Calculated properties

Hole-type charge carriers in yttrium scandate [P6₃/mmc, no. 194] was studied in r2SCAN with spin–orbit coupling, where its Seebeck coefficient at 300 K and a carrier concentration of 1e+18 cm⁻³ equals 628 uV/K, its Seebeck coefficient at 300 K and a carrier concentration of 1e+19 cm⁻³ equals 431 uV/K, its Seebeck coefficient at 300 K and a carrier concentration of 1e+20 cm⁻³ equals 242 uV/K and its Seebeck coefficient at 300 K and a carrier concentration of 1e+21 cm⁻³ equals 117 uV/K.